RPBE on rescaled r2SCAN geometries predicts that the V_C–F complex in TiC in Fm-3m (relative to the defect-free crystal, F adjacent to 6 Ti, HF as F source and H2 as by-product, pure C as reservoir for the removed C) (remark: not checked against measurements) has an E_sol (no ZPE) of -0.47 eV and a solution energy E_sol with r²SCAN ZPE of -0.52 eV.
DFT-r2SCAN gives an interstitial In atom (In_i) in TaC in Fm-3m (remark: not checked against measurements; it pushes an atom of C off its site) a heat of solution of In from bulk indium of 12.91 eV.